DFT results

formula; space group; system; functional; remark; Bader charge of the F atom (defect charge +2) [e]; Bader charge of the F atom (defect charge +1) [e]
Zn2SnO4; P4122; interstitial F; r2SCAN; the guest may have taken a host atom's site; -0.79; -0.79